Formula, Symmetry, Functional, Result
cesium strontium niobium oxide (Cs2SrNb2O7), No. 12, r2SCAN meta-GGA, field gradient Vzz (Cs) 8.25 ×10²¹ V/m²; field gradient's asymmetry (Cs) 0.01; quadrupole coupling size (Cs) 0.684 MHz; highest NQR line (Cs) 0.147 MHz; field gradient Vzz (Sr) 0.67 ×10²¹ V/m²; field gradient's asymmetry (Sr) 0.33
PbFeSe2O8, No. 12, r2SCAN+U, nearest neighbours (Se–O) 1.63 Å; nearest neighbours (Fe–O) 2.03 Å; nearest neighbours (Pb–O) 2.58 Å
yttrium silver sulfide (Y5AgS4), No. 12, r2SCAN meta-GGA, states at the Fermi level 0.48 per eV per atom
KClF, No. 139, r2SCAN meta-GGA, electron effective mass 2.10 m_e